First-principles data

Q: What does PET-OMat-S (machine-learned potential) give for a neutral missing Al atom in B2AlAsSb2 (P3m1, trigonal) (24-atom cell, from the pure elements)?
A: The energy of formation is 2.26 eV.

Task: estimate the PET-OMat-S (machine-learned potential) result for a neutral Mo vacancy (next to 3 S and 3 Se) in Mo2SSe3 (P3m1) (24-atom cell, from the pure elements) (remark: doubtful: it includes the strain energy of another functional's geometry).
Answer: energy of formation 5.25 eV

Q: What does PBE give for a neutral Ir vacancy in CuIr2S4 (I41/amd) (28-atom cell, from the pure elements)?
A: The energy of formation is 2.17 eV.

Q: What does PBEsol give for a neutral missing Si atom (next to 4 Hf and 4 Si) in C49 hafnium disilicide (Cmcm, orthorhombic) (30-atom cell, Hf-rich)?
A: The energy of formation is 0.76 eV.

Q: What does PBEsol give for a neutral missing Hf atom in FeB-type hafnium monosilicide (Pnma, orthorhombic) (32-atom cell, Si-rich)?
A: The energy of formation is 1.96 eV.

Q: What does PBE+D3(BJ) give for a neutral missing S atom (site 3 of 4) in W3NbS8 (Pmm2, orthorhombic) (24-atom cell, from the pure elements)?
A: The energy of formation is 3.34 eV.

Q: What does SevenNet-0 (machine-learned potential) give for a neutral Nb vacancy in BaSrNb2O6 (P4/mmm) (30-atom cell, from the pure elements)?
A: The energy of formation is 1.77 eV.

Task: estimate the r²SCAN+D3(BJ) result for neutral antisite Si on the Ge sublattice in Zn2SiGeAs4 (I-4, tetragonal) (40-atom cell, from the pure elements).
Answer: energy of formation -0.21 eV

Q: What does PET-MAD-S 1.6 (machine-learned potential) give for a neutral missing Si atom (site 2 of 2) in Si6Sn3GeC2 (P3, trigonal) (36-atom cell, from the pure elements)?
A: The energy of formation is 2.99 eV.

Q: What does MACE-MPA-0 (machine-learned potential) give for a neutral Ba-on-Zr antisite in cubic BaZrO3 (Pm-3m) (40-atom cell, from the pure elements)?
A: The energy of formation is 8.67 eV.

Task: estimate the MACE-MPA-0+D3(BJ) (machine-learned potential) result for a neutral missing W atom in a sheet of WSSe (36-atom cell, from the pure elements).
Answer: energy of formation 3.37 eV

Task: estimate the PET-OMat-S (machine-learned potential) result for neutral antisite P on the Se sublattice (3-fold site) in a sheet of AgP2BiSe6 (30-atom cell, from the pure elements).
Answer: energy of formation 1.05 eV

Q: What does r2SCAN give for a neutral Al-on-Ga antisite in GaAlP2 (P-4m2) (32-atom cell, from the pure elements) (remark: doubtful: it includes the strain energy of another functional's geometry)?
A: The energy of formation is -0.47 eV.

Task: estimate the PBE result for the neutral Li interstitial in ordered Zr0.75Hf0.25O2 (Amm2, orthorhombic) (24-atom cell, from the pure elements).
Answer: energy of formation 1.70 eV

Task: estimate the PBEsol result for the neutral H interstitial in Zr2Ba3O7 (I4/mmm, tetragonal) (24-atom cell, from the pure elements).
Answer: energy of formation 1.64 eV

Q: What does revTPSS give for a neutral P-on-In antisite (site 3 of 4) in In4Al2PSb5 (P3m1) (36-atom cell, from the pure elements) (remark: doubtful: it includes the strain energy of another functional's geometry)?
A: The energy of formation is 1.38 eV.

Task: estimate the PBEsol result for neutral antisite Ni on the Hf sublattice (site 2 of 2) in PbNi4Hf4Si3 (P-43m, cubic) (24-atom cell, from the pure elements).
Answer: energy of formation 3.94 eV

Task: estimate the PBE+D3(BJ) result for neutral interstitial Ga in hexagonal GaInO3 (P6_3/mmc, hexagonal) (30-atom cell, from the pure elements) (remark: doubtful: it includes the strain energy of another functional's geometry).
Answer: energy of formation 4.79 eV

Q: What does PBEsol give for neutral antisite Ta on the Nb sublattice (site 2 of 2) in ordered Ta0.25Nb0.75N (P-6m2, hexagonal) (32-atom cell, from the pure elements)?
A: The energy of formation is 0.17 eV.

Q: What does r2SCAN give for a neutral missing S atom (site 2 of 3) in a sheet of ordered WSe0.25S1.75 (36-atom cell, from the pure elements)?
A: The energy of formation is 3.15 eV.

Task: estimate the PBE+D3 result for neutral antisite Sb on the P sublattice in Ga3P2Sb (I-4m2, tetragonal) (30-atom cell, from the pure elements) (remark: doubtful: it includes the strain energy of another functional's geometry).
Answer: energy of formation 0.79 eV

Task: estimate the PBE+D3 result for a neutral missing Se atom (site 1 of 2) in ordered GaSe0.5S0.5 (P3m1, trigonal) (32-atom cell, from the pure elements) (remark: doubtful: it includes the strain energy of another functional's geometry).
Answer: energy of formation 2.62 eV

Q: What does rSCAN give for a neutral missing As atom (site 1 of 3) in magnesium arsenide (P4_2/nmc, tetragonal) (40-atom cell, Mg-rich) (remark: doubtful: it includes the strain energy of another functional's geometry)?
A: The energy of formation is 2.21 eV.

Q: What does rev-vdW-DF2 give for neutral antisite Se on the W sublattice in MoW2NbSe8 (P-6m2, hexagonal) (36-atom cell, from the pure elements)?
A: The energy of formation is 4.30 eV.